clean m-HfO₂(1̄11), reaction Hf* + Hdmae(g) → Hf(dmae)* + H* (on O) (dmae = 2-dimethylaminoethoxide) at a top Hf atom (originally bonded to 6 O), 1.31 nm² slab cell by rev-vdW-DF2//r2SCAN+rVV10 (remark: not checked against measurements) => ΔE_uptake of the ligand -2.41 eV